Calculations on amorphous Hf–Si–O–N (32.5 at.% Hf, 3.2 at.% Si, 50.2 at.% O and 14.1 at.% N) with r2SCAN+rVV10 (remark: a learned potential made the glass) yield an average Born effective charge of Hf of 4.86 e, an average Born effective charge of N of -3.05 e, an average Born effective charge of O of -2.51 e and an average Born effective charge of Si of 3.44 e.

Calculations on amorphous Si–B–Sr–O (19.3 at.% Si, 13.3 at.% B, 4.4 at.% Sr and 63 at.% O) with r2SCAN+rVV10 (remark: a learned potential made the glass) yield an average Born effective charge of B of 2.18 e, an average Born effective charge of O of -1.61 e, an average Born effective charge of Si of 3.21 e and an average Born effective charge of Sr of 2.41 e.

Calculations on amorphous InGeSe (atomic ratio In:Ge:Se = 12:16:72) with r2SCAN+rVV10 (remark: a learned potential made the glass) yield an average Born effective charge of Ge of 2.46 e, an average Born effective charge of In of 2.92 e and an average Born effective charge of Se of -1.03 e.

With r2SCAN+rVV10, we obtain for an amorphous solid of 57.5% CaO, 27.7% Al2O3, 7.9% SiO2, 6.9% MgO by moles (remark: a learned potential made the glass) an average Born effective charge of Al of 2.50 e, an average Born effective charge of Ca of 2.32 e, an average Born effective charge of Mg of 1.98 e, an average Born effective charge of O of -1.89 e and an average Born effective charge of Si of 2.88 e.

Calculations on amorphous Al76Zr18Si6 oxide with r2SCAN+rVV10 (remark: a learned potential made the glass) yield an average Born effective charge of Al of 2.84 e, an average Born effective charge of O of -1.96 e, an average Born effective charge of Si of 3.37 e and an average Born effective charge of Zr of 4.58 e.

With r2SCAN+rVV10, we obtain for amorphous AgSbSe (atomic ratio Ag:Sb:Se = 15:35:50) (remark: a learned potential made the glass) an average Born effective charge of Ag of 1.12 e, an average Born effective charge of Sb of 2.87 e and an average Born effective charge of Se of -2.35 e.

Calculations on amorphous Bi55Pb45 oxide with r2SCAN+rVV10 (remark: a learned potential made the glass; the cells have voids) yield an average Born effective charge of Bi of 3.71 e, an average Born effective charge of O of -2.58 e and an average Born effective charge of Pb of 2.77 e.

With r2SCAN+rVV10, we obtain for amorphous Ca–Si–Al–O (16.1 at.% Ca, 15.3 at.% Si, 8.8 at.% Al and 59.8 at.% O) (remark: a learned potential made the glass) an average Born effective charge of Al of 2.61 e, an average Born effective charge of Ca of 2.35 e, an average Born effective charge of O of -1.78 e and an average Born effective charge of Si of 3.01 e.

Calculations on amorphous Sn–In–Ga–O (23 at.% Sn, 9.9 at.% In, 2.5 at.% Ga and 64.6 at.% O) with r2SCAN+rVV10 (remark: a learned potential made the glass) yield an average Born effective charge of Ga of 3.09 e, an average Born effective charge of In of 3.35 e, an average Born effective charge of O of -2.08 e and an average Born effective charge of Sn of 4.08 e.

Calculations on amorphous Si–Al–B–O–N (27 at.% Si, 7 at.% Al, 7 at.% B, 27.2 at.% O and 31.9 at.% N) with r2SCAN+rVV10 (remark: a learned potential made the glass) yield an average Born effective charge of Al of 2.74 e, an average Born effective charge of B of 2.03 e, an average Born effective charge of N of -2.20 e, an average Born effective charge of O of -1.89 e and an average Born effective charge of Si of 3.24 e.

Calculations on amorphous Hf45Mg39Zr16 oxynitride with 7% N with r2SCAN+rVV10 (remark: a learned potential made the glass) yield an average Born effective charge of Hf of 4.75 e, an average Born effective charge of Mg of 2.13 e, an average Born effective charge of N of -2.96 e, an average Born effective charge of O of -2.36 e and an average Born effective charge of Zr of 4.84 e.

With r2SCAN+rVV10, we obtain for amorphous AsS (atomic ratio As:S = 42:58) (remark: a learned potential made the glass) an average Born effective charge of As of 1.83 e and an average Born effective charge of S of -1.32 e.

With r2SCAN+rVV10, we obtain for amorphous Al66Ca20Si14 oxynitride with 17% N (remark: a learned potential made the glass) an average Born effective charge of Al of 2.62 e, an average Born effective charge of Ca of 2.39 e, an average Born effective charge of N of -2.17 e, an average Born effective charge of O of -1.89 e and an average Born effective charge of Si of 3.02 e.

Calculations on amorphous Sn–Ga–W–O (21.2 at.% Sn, 9.1 at.% Ga, 3.4 at.% W and 66.3 at.% O) with r2SCAN+rVV10 (remark: a learned potential made the glass) yield an average Born effective charge of Ga of 3.17 e, an average Born effective charge of O of -2.04 e, an average Born effective charge of Sn of 4.14 e and an average Born effective charge of W of 5.59 e.

With r2SCAN+rVV10, we obtain for amorphous As21In17Ag5Se57 (remark: a learned potential made the glass) an average Born effective charge of Ag of 1.07 e, an average Born effective charge of As of 1.69 e, an average Born effective charge of In of 3.09 e and an average Born effective charge of Se of -1.64 e.

With r2SCAN+rVV10, we obtain for amorphous Si79P21 oxide (remark: a learned potential made the glass) an average Born effective charge of O of -1.59 e, an average Born effective charge of P of 3.40 e and an average Born effective charge of Si of 3.31 e.

Calculations on amorphous Zn62In17Ge15Ga6 oxide with r2SCAN+rVV10 (remark: a learned potential made the glass) yield an average Born effective charge of Ga of 2.86 e, an average Born effective charge of Ge of 3.33 e, an average Born effective charge of In of 3.20 e, an average Born effective charge of O of -2.02 e and an average Born effective charge of Zn of 2.13 e.

With r2SCAN+rVV10, we obtain for amorphous Si–B–O (31.6 at.% Si, 2 at.% B and 66.3 at.% O) (remark: a learned potential made the glass) an average Born effective charge of B of 2.21 e, an average Born effective charge of O of -1.60 e and an average Born effective charge of Si of 3.20 e.

Calculations on amorphous W–Nb–Ta–Pb–O (10 at.% W, 8.6 at.% Nb, 7.8 at.% Ta, 1.4 at.% Pb and 72.3 at.% O) with r2SCAN+rVV10 (remark: a learned potential made the glass; the cells have voids) yield an average Born effective charge of Nb of 6.06 e, an average Born effective charge of O of -2.28 e, an average Born effective charge of Pb of 3.46 e, an average Born effective charge of Ta of 6.35 e and an average Born effective charge of W of 5.64 e.

Calculations on amorphous Al–Si–Hf–O (19 at.% Al, 12.8 at.% Si, 4.7 at.% Hf and 63.5 at.% O) with r2SCAN+rVV10 (remark: a learned potential made the glass) yield an average Born effective charge of Al of 2.80 e, an average Born effective charge of Hf of 4.34 e, an average Born effective charge of O of -1.82 e and an average Born effective charge of Si of 3.25 e.

With r2SCAN+rVV10, we obtain for amorphous Al–Si–Ca–O (26.8 at.% Al, 8.9 at.% Si, 3.1 at.% Ca and 61.2 at.% O) (remark: a learned potential made the glass) an average Born effective charge of Al of 2.74 e, an average Born effective charge of Ca of 2.37 e, an average Born effective charge of O of -1.77 e and an average Born effective charge of Si of 3.13 e.

Calculations on amorphous Ge40As22Se38 with r2SCAN+rVV10 (remark: a learned potential made the glass) yield an average Born effective charge of As of -0.25 e, an average Born effective charge of Ge of 1.88 e and an average Born effective charge of Se of -1.83 e.

Calculations on amorphous Zr53Sr47 oxynitride with 17% N with r2SCAN+rVV10 (remark: a learned potential made the glass) yield an average Born effective charge of N of -2.98 e, an average Born effective charge of O of -2.43 e, an average Born effective charge of Sr of 2.52 e and an average Born effective charge of Zr of 4.48 e.

Calculations on amorphous SiC:H (41 at.% Si, 27 at.% C and 32 at.% H, ρ = 2.045 g/cm³) with r2SCAN+rVV10 (remark: a learned potential made the glass; the alloy has partly unmixed) yield an average Born effective charge of C of -2.40 e, an average Born effective charge of H of -0.51 e and an average Born effective charge of Si of 1.96 e.